First-principles data

Formula	Space group	Theory	Net magnetic moment [μB per atom]
RbIn2TiI6	P1	r2SCAN+U+rVV10	0.10
MnFe2Sb2(PO4)6	R-3	r2SCAN+U	0.14
CsNiVBr6	C2	r2SCAN+U+rVV10	0.00
Na3PaU2N6	C2/m	DFT-r2SCAN	0.00
Y2ZnCrO6	P-1	r2SCAN+U	0.20
Zr3Ag4	I4/mmm	DFT-r2SCAN	0.00
ordered Cs1.5K0.5NO3	P-3m1	DFT-r2SCAN	0.00
CrNiRuRh	Pmmm	DFT-r2SCAN	0.05
Cs2NbI2Br4	I4/mmm	r2SCAN+rVV10	0.11
Sr6ZnAl2	Immm	DFT-r2SCAN	0.07
Y4O	Pm-3m	DFT-r2SCAN	0.00
Cr2TiSe4	C2/m	DFT-r2SCAN	1.14
Ti2Pd5Au	Pbam	DFT-r2SCAN	0.00
Fe2Ni3Rh3	Pmmm	DFT-r2SCAN	1.35
Ra2YbSnO6	Fm-3m	DFT-r2SCAN	0.00
CeEuAgTe2Se	Cmcm	r2SCAN+rVV10	1.33
AgCoF5	C2/c	r2SCAN+U	0.00
FeCo4Ni8	C2/m	DFT-r2SCAN	1.22
TlPbCo2Cl8	R-3	r2SCAN+U+rVV10	0.56
Ba2GaTiS5	Cmc21	r2SCAN+rVV10	0.00
CrCo2Pd6	Fmmm	DFT-r2SCAN	0.20
NiIr3	Pmmm	DFT-r2SCAN	0.00
KPb2PuBr8	P2/m	r2SCAN+U	0.42
InUCl4	C2/c	r2SCAN+U	0.50